First-principles data

formula & space group & system & experimental value & method & remark & result \\
\hline
GaSe (gallium selenide) & - & free-standing 2D crystal & - & DFT (PBEsol) & - & ionization energy 5.86 eV \\
Ge1 Pb1 Sn2 & P$\bar{4}$m2 & - & - & vdW-DF2 & - & formation energy 0.09 eV per atom \\
SnSe & - & sheet, -1% biaxial strain in its plane & - & r2SCAN meta-GGA & doubtful: it relaxed to a cell whose proportions differ from the given one's by over 8% & ionization energy 4.68 eV \\
PtPd2NiGe4 & Pm & +1% biaxial strain in the (001) plane, other dimensions held & - & AM05 & - & density of states within about 0.2 eV of the Fermi level 0.323 states/eV per atom \\
Ge1 Pd2 Si3 V2 & Pm & - & - & PET-OMat-S (machine-learned potential) & without LO-TO splitting & highest zone-center phonon 396 cm⁻¹ \\
ordered Hf$_{0.5}$Ti$_{0.5}$C & R$\bar{3}$m & biaxial ε$_∥$ = -0.75%, (0001) plane & - & r2SCAN meta-GGA & - & lattice constant a 3.158 Å; lattice constant c 15.58 Å; density 9.274 g/cm³; mean distance to the nearest neighbour 2.221 Å; shortest distance from Hf to its first shell of neighbours 2.273 Å; longest distance from Hf to its first shell of neighbours 2.273 Å \\
In2Ga2AlSb5 & Imm2 & +3% biaxial strain in the (001) plane & - & DFT (PBE) & - & mean in-plane stress, positive in tension 1.774 GPa \\
C2 Ta1 V1 & P$\bar{6}$ & - & - & WC & doubtful: the average over energy may be far from the value at the Fermi level itself, and can even change the other way & density of states within about 0.4 eV of the Fermi level 0.485 states/eV per atom \\
LuScAl2O6 & Imm2 & - & - & SevenNet-l3i5 (machine-learned potential) & without LO-TO splitting & highest zone-center phonon 729 cm⁻¹ \\
TaTiN2 & P-6 & -0.75% biaxial strain in the (0001) plane & - & DFT (PBE) & - & density of states within about 0.4 eV of the Fermi level 0.346 states/eV per atom \\
HgSO$_4$ (mercuric sulfate) & F$\bar{4}$3m & pressure: 6 GPa & - & TPSS & - & electron effective mass 0.46 electron masses \\
Mo1 N2 Ti1 & P$\bar{3}$m1 & - & - & r2SCAN meta-GGA & - & mean Fermi velocity 3.896 10⁵ m/s \\
Ni4GeSi3 & Pm & - & - & DFT (PBEsol) & - & mean distance from the Ni site to its 10 nearest neighbours 2.486 Å \\
Fe1 Mn1 Ni3 Pt3 & Pmm2 & - & - & vdW-DF & doubtful: it includes the strain energy of another functional's geometry & formation energy -0.19 eV per atom \\
Pt5Ni3 & Cmm2 & +1% biaxial strain in the (100) plane & - & DFT-LDA & - & calculated band gap 0.00 eV \\
Re1 S2 Se2 Ta1 & P$\bar{6}$m2 & - & - & r2SCAN meta-GGA & - & density of states within about 0.2 eV of the Fermi level 0.556 states/eV per atom; spin polarisation near the Fermi level 39.46 %; largest spin moment on one atom 0.572 μB \\
ε-Ag3Sn & Pmmn & +1.6% biaxial strain in the (010) plane & - & DFT (PBE) & - & density of states within about 0.2 eV of the Fermi level 0.286 states/eV per atom; energy relative to the unstrained cell 3.446 meV/atom; mean in-plane stress, positive in tension 1.750 GPa \\
CdS (cadmium sulphide) & P6$_3$/mmc & - & CdS (hexagonal, P63mc): shear modulus = 15 GPa (polycrystal, 293 K), Young's modulus = 42 GPa (polycrystal, 293 K) & PET-OMAD-S (machine-learned potential) & - & shear modulus (Hill average) 15.74 GPa; Young's modulus (Hill average) 44.25 GPa; elastic constant C11 103.9 GPa; elastic constant C12 65.17 GPa; elastic constant C13 57.36 GPa; elastic constant C33 135.7 GPa \\
Co1 Cu1 In2 & P$\bar{6}$m2 & pressure: 12 GPa & - & DFT (PBEsol) & - & density of states within about 0.2 eV of the Fermi level 0.635 states/eV per atom; spin polarisation near the Fermi level -32.27 %; largest spin moment on one atom 0.570 μB \\
SnSe2 & - & sheet & - & HSEsol & - & electron affinity 5.12 eV \\
Pt2Ru2GeSi3 & Pm & -1.5% biaxial strain in the (001) plane & - & r2SCAN meta-GGA & - & longest distance from Si to its first shell of neighbours 2.726 Å; strain normal to the (001) plane 1.322 % \\
TiVP4O14 & P1 & -2% biaxial strain in the (001) plane & - & DFT (PBE) & - & longest distance from O to its first shell of neighbours 1.620 Å; strain normal to the (001) plane 2.110 % \\
ZnIn2Se4 & I-4 & -1% biaxial strain in the (001) plane & - & DFT (PBEsol) & - & strain normal to the (001) plane 1.018 % \\
ordered CdS$_{0.125}$Se$_{0.875}$ & Pm & sheared by +4.5% between the [100] and [001] axes & - & HSE06@PBE & - & calculated smallest direct gap 1.446 eV \\